DFT results

Q: What does DFT (PBEsol) give for Rb₂HOCl in P2₁/m?
A: The cell volume per atom is 23.5 A^3/atom.

Q: What does PBEsol+D3(BJ) give for a two-dimensional crystal of TeSe₂ in R3̄m (5 layers)?
A: The CBM depth below vacuum is 5.42 eV.

Q: What does DFT (PBEsol) give for MgHg3STe3 in Pm?
A: The bulk modulus K is 42 GPa.

Task: estimate the HSE06 hybrid DFT result for a neutral palladium interstitial in Y₃PdIn₅ intermetallic in P31m (27-atom cell).
Answer: electronic density of states near the Fermi level (within about 0.4 eV) 0.260 states/eV per atom

Q: What does PBEsol+SOC give for Ni₇Al intermetallic in I4/mmm?
A: The total magnetic moment per atom is 0.32 μB/atom.

Q: What does r2SCAN meta-GGA give for Sr substituting for Rb in Rb2AcOsO6 in Fm-3m (1 in 8) (remark: doubtful)?
A: The substitution energy E_sub is -2.29 eV.

Task: estimate the PBEsol+DMFT result for HfFePdAl intermetallic in I4̄m2.
Answer: largest long-lived d-shell local moment in the paramagnetic state 0.769 μ_B and highest instantaneous on-site magnetic moment of the d electrons 1.809 μ_B

Q: What does DFT (PBEsol) give for the chromium diarsenide(100) surface in C2/m (3.8 Å film)?
A: The γ_surf is 1.02 J/m^2.